When Cu3FeS4 [I-42m, no. 121] is calculated with PBE, the volume is 17.8 Å³ per atom. When TiNb3O6 [R-3] is calculated with PET-MAD corrected by r2SCAN, the mean linear thermal expansion from 300 K to 1200 K in dynamics under a potential corrected by DFT is 7.6 10⁻⁶/K, the size of the mean linear thermal expansion from 300 to 1200 K is 7.6 10⁻⁶/K and the largest less least expansion among the cell's axes, from 300 K to 1200 K, in dynamics under a potential corrected by DFT is 0.6 10⁻⁶/K.